1. tetragonal GeO$_2$(100) on top of hexagonal MoSe$_2$(0001): r2SCAN+rVV10 work of interfacial separation 0.32 J/m², shortest interfacial contact distance 3.15 Å, interface dipole (ID) 0.48 eV
2. Sr(001) on top of anti-rutile-type Ti$_2$N(110): r2SCAN+rVV10 work of separation (WoS) 1.48 J/m², min(W$_{sep}$, 2γ_metal) 0.84 J/m², equilibrium wetting angle θ$_{eq}$ 0 °, film–substrate separation 2.19 Å
3. P-3m1 PtSe2(0001) on P-1 Mg2V2O7(001): r2SCAN+rVV10 (remark: this method failed a lab check: work of separation) work of interfacial separation 0.28 J/m²
4. cubic CsPbF$_3$(110) on top of cubic InSb(110): r2SCAN+rVV10 work of interfacial separation 0.61 J/m², shortest interfacial contact distance 2.20 Å, interface dipole (ID) -1.45 eV
5. Ir(111) on BaWO4(101) (scheelite structure): r2SCAN+rVV10 (remark: this method failed a lab check: a work of adhesion's change between two substrates) work of separation (WoS) 0.61 J/m², min(W$_{sep}$, 2γ_metal) 0.61 J/m², equilibrium wetting angle θ$_{eq}$ 142 °
6. hexagonal TaB$_2$(0001) on top of hexagonal Ru(0001): r2SCAN+rVV10 work of interfacial separation 6.07 J/m², shortest interfacial contact distance 2.51 Å, ΔΦ (film relative to the substrate) -0.23 eV
7. tetragonal CuBSe$_2$(101) on top of cubic La$_2$O$_3$(110): r2SCAN+rVV10 work of interfacial separation 1.03 J/m², shortest interfacial contact distance 1.30 Å, interface dipole (ID) 1.92 eV
8. I4/mcm Ni2B(211) on Pnma SrCaGe(001): r2SCAN+rVV10 (remark: this method failed a lab check: work of separation) work of interfacial separation 2.27 J/m²